## gas-phase dissociative electron attachment e⁻ + ZnH(NEt2) → Zn(NEt2)⁻ + H
CCSD(T)//ωB97X-D3(BJ) results
remark: not checked against measurements
thermochemical threshold energy at 0 K: 2.19 eV

## W [Im-3m], free-standing 0.63 nm thick (100) film, 4 atomic layers
DFT (r2SCAN) results
remark: this method missed its lab check on elements' work functions; magnetic here, unlike the bulk, perhaps spuriously
work function: 4.04 eV

## a-GaZnO (Ga:Zn = 5:1), O atom (bonded to 3 Ga at 1.82 to 1.97 Å) (the lower in coupling of 2 such), defect-free, quenched sample 1
HSE06 on r2SCAN geometries results
remark: such values missed their lab check; a learned potential made the glass
quadrupole coupling C_Q of ¹⁷O: 6.33 MHz

## amorphous multicomponent oxide with In, Ga and Zn cations in a mole ratio of 1:1:4, O atom (bonded to 1 Ga and 3 Zn; 3.76 Å from the defect) at an O vacancy (charge +2; the missing O was bonded to 1 In and 3 Zn; nearest metals In at 1.6 Å, Zn at 2.5 Å, Zn at 2.5 Å, Zn at 2.7 Å and Ga at 3.0 Å)
DFT (r2SCAN) results
remark: not checked against measurements; a learned potential made the glass; without the cell's charged background, about 0.2 eV higher per unit of positive charge; with the core hole its sign may differ
initial-state O 1s binding-energy shift (relative to its element's mean in the defect-free film): 0.20 eV
initial-state O 1s binding-energy shift (relative to the same atom without the defect): 0.00 eV

## amorphous multicomponent oxide with In, Ga and Zn cations in a mole ratio of 1:2:1, O atom (neighbours Ga at 1.81 Å (which has 4 O), Zn at 1.95 Å (4 O), In at 2.28 Å (4 O); 3.19 Å from the defect) at an O vacancy (charge 0; the missing O was bonded to 1 In and 2 Ga; nearest metals Ga at 1.4 Å, In at 1.7 Å, Ga at 2.9 Å, Zn at 3.3 Å and Ga at 3.4 Å), 1 eV broadening, energy scale calibrated to ZnO's measured peak
r2SCAN with a full core hole results
remark: not checked against measurements; a learned potential made the glass
peak cross-section of the O K-edge absorption (1st of 2 peaks): 1.09 Mb
peak cross-section of the O K-edge absorption (2nd of 2 peaks): 0.42 Mb

## bare a-InGaZnO4, surface O atom (bonded to Ga and In, and to Si of the adsorbate; 0.1 Å below the adsorbate-free surface's top heavy atom) beside intact adsorbed Si2Cl6, coverage 0.86 per nm²
r2SCAN+rVV10 results
remark: one small patch, and a learned potential made the glass; at best metastable, as a reacted form is lower
bond length O-Ga: 1.89 Å
bond length O-In: 2.17 Å
bond length O-Si (to the adsorbate): 1.68 Å

## surface reaction C2H4(ads) + O(ads) → CH2CH(ads) + OH(ads) on Ni(111)
optB88-vdW//rev-vdW-DF2 results
remark: not checked against measurements
reaction energy (each species adsorbed separately): 0.27 eV

## clean Si(001)-(2×1) surface, εxx = εyy = −3.0%, reaction Ga (adatom) + Si (top layer) → Ga (top layer) + Si (adatom) (an adatom's exchange into the top layer), 2.22 nm² cell
r2SCAN+rVV10 results
remark: a bare dimer is flat rather than buckled in some state
zero-point correction to the reaction energy: -0.01 eV

## adsorbed CH3C on Al-terminated Al3Ti(110)
rev-vdW-DF2 results
remark: this method missed its lab check
formation energy (against CH4(g) and H2(g)): 1.90 eV

## ZrRhGe [Pnma], r2SCAN structure, axes b < a < c
r2SCAN + Boltzmann transport with a constant mean free path results
remark: not checked against measurements
transverse orbital magnetoresistance Δρ/ρ (averaged over three axes, with field times mean free path at 100 T nm): 1.1 %
transverse orbital magnetoresistance Δρ/ρ (averaged over three axes, with field times mean free path at 1000 T nm): 29 %
longitudinal orbital magnetoresistance Δρ/ρ (averaged over three axes, with field times mean free path at 100 T nm): 0.41 %
longitudinal orbital magnetoresistance Δρ/ρ (averaged over three axes, with field times mean free path at 1000 T nm): 13 %

## reaction [Ni(H2O)6]²⁺ + C2H7NO ⇌ [Ni(C2H7NO)(H2O)4]²⁺ + 2 H2O in aqueous solution, ligand, in any protonation state: ethanolamine
ωB97M-V/SMD//B3LYP-D4 with no outer waters results
remark: this method missed its lab check; the method's mean absolute error on like measurements is 8.1 log units
log10 of the binding constant at 25 °C: 8.3
standard Gibbs energy of reaction at 25 °C: -47.3 kJ/mol

## unpassivated silicon (100) in the p(2×2) tilted-dimer structure, O atom (bonded to C, and to Si of the surface; O-C 1.31 Å, O-surface Si 1.83 Å) of intact adsorbed Mo(CO)6, coverage 0.85 per nm²
r2SCAN on r2SCAN+rVV10 geometries results
remark: at best metastable, as a reacted form is lower; less sure, as electrons probably drifted into a level that the hole pulls down
Bader charge of O (with the core hole, counting its charge): -0.83 e
adsorbate's gain of Bader electrons with the core hole (which overstates the charge transfer): 0.36

## molecular N2 interstitial defect in amorphous InGaO (In/Ga = 3/1), at a site beside a void where it rests at charge 0 as an N2 molecule, with N bonded to no metal, and N bonded to no metal, Fermi level at the conduction band minimum, against N2 gas
HISS results
remark: a learned potential made the glass; not checked against measurements; without dispersion; one site in one model
formation energy (charge 0): 1.33 eV

## F-transfer step from adsorbed MoF4 to the Mo(110) surface, MoF4* → MoF3* + F*
RPBE//rev-vdW-DF2 results
activation barrier from the adsorbed reactant: 0.56 eV

## aqueous cleavage of the Si-Si bond of Si(SiH3)(CH3)(OH)-SiH3 (a cluster model of silicon with carbon) by HF2⁻, 3 further explicit waters, etchant at 1 mol/L, associative path
r2SCAN-D4/SMD//B3LYP-D4 results
remark: this method missed its lab check; the change with temperature is unreliable
log10 of the Eyring rate per bond in s⁻¹ (80 °C, 1 mol/L of etchant): 1.5

## clean Cu(111), reaction RuO4 → RuO3* + O* at a full inhibitor layer of 3-hexyne (bound by hexyne → C6H9* + ½ H2; 2.7 per nm²), 1.48 nm² cell, gas at 10 Pa
transition-state theory on r2SCAN+rVV10 results
remark: not checked against measurements; the inhibitors move aside, over an unknown barrier; the product can fall back, so it assumes a further step that takes 1 s; with estimated vibrations
log10 of the net rate per site in s⁻¹, ignoring competing reactions (150 °C): -3.4
log10 of the net rate per site in s⁻¹, ignoring competing reactions (250 °C): -2.6
log10 of the net rate per site in s⁻¹, ignoring competing reactions (350 °C): -2.1

## gaseous Al(C2H5)2I, 10 Pa in 100 Pa of N2
unimolecular rate theory on ωB97M-V//PBE0-D3(BJ) results
remark: this method missed its lab check on main-group rates
log10 of the total one-step unimolecular decomposition rate in s⁻¹ (100 °C): -6.9
log10 of the total one-step unimolecular decomposition rate in s⁻¹ (200 °C): -2.7
log10 of the total one-step unimolecular decomposition rate in s⁻¹ (300 °C): 0.1
log10 of the total one-step unimolecular decomposition rate in s⁻¹ (400 °C): 2.1
temperature at which the total one-step unimolecular decomposition rate reaches 0.01 s⁻¹: 220 °C

## a-InGaO (In:Ga = 2:1), O atom (bonded to 1 In and 2 Ga; 2.90 Å from the defect) at an O vacancy (charge 0; the missing O was bonded to 1 In and 2 Ga; nearest metals In at 1.7 Å, Ga at 1.8 Å, Ga at 2.5 Å, Ga at 3.3 Å and In at 3.4 Å)
DFT (r2SCAN) results
remark: such values missed their lab check; a learned potential made the glass; includes a lasting rearrangement of the glass
quadrupole coupling C_Q of ¹⁷O: 5.38 MHz
field-gradient asymmetry η: 0.23

## gaseous MoCl4(NMe2), name: tetrachloro(dimethylamido)molybdenum
r2SCAN-D4//ωB97X-D3(BJ) results
remark: not checked against measurements
vertical ionization energy: 8.15 eV
adiabatic ionization energy: 8.03 eV
vertical electron affinity: 2.95 eV
adiabatic electron affinity: 3.26 eV
anion vertical detachment energy: 3.35 eV

## gas-phase dissociative electron attachment e⁻ + BCl2(SMe) → BCl2⁻ + SMe
r2SCAN-D4//ωB97X-D3(BJ) results
remark: not checked against measurements
thermochemical threshold energy at 0 K: 3.13 eV

## LaMg4Cu [P-62m], r2SCAN structure
LAK + Boltzmann transport with a constant mean free path results
remark: not checked against measurements
transverse orbital magnetoresistance Δρ/ρ (averaged over three axes, with field times mean free path at 100 T nm): 4.7 %
transverse orbital magnetoresistance Δρ/ρ (averaged over three axes, with field times mean free path at 1000 T nm): 93 %
longitudinal orbital magnetoresistance Δρ/ρ (averaged over three axes, with field times mean free path at 100 T nm): 2.6 %
longitudinal orbital magnetoresistance Δρ/ρ (averaged over three axes, with field times mean free path at 1000 T nm): 37 %

## gaseous InClBr⁺, singlet, cation of: bromochloroindium
ωB97X-D3(BJ) results
In-Cl distance: 2.199 Å
In-Br distance: 2.323 Å
Br-In-Cl angle: 180 degrees

## monoclinic ZrO2 [P21/c], Si-F pair (Si_{Zr}–F_{O}), in its lowest form at each charge
DD-r2SCAN results
remark: not checked against measurements
lowest principal value of the elastic dipole (positive if it expands the crystal) (charge +1, Fermi level at the valence band top): -12.0 eV
middle principal value of the elastic dipole (positive if it expands the crystal) (charge +1, Fermi level at the valence band top): -10.4 eV
highest principal value of the elastic dipole (positive if it expands the crystal) (charge +1, Fermi level at the valence band top): 5.1 eV

## gas-phase dissociative electron attachment e⁻ + FeMe2 → FeMe + CH3⁻
CCSD(T)//ωB97X-D3(BJ) results
remark: not checked against measurements; spin-contaminated
thermochemical threshold energy at 0 K: 2.70 eV